First-principles data

orthorhombic ScMn4Si2 (Cmmm) by r2SCAN meta-GGA -> enthalpy of formation -0.4 eV/atom
tetragonal Pd15AuSn4 (P4/mmm) by r2SCAN meta-GGA -> enthalpy of formation -0.4 eV/atom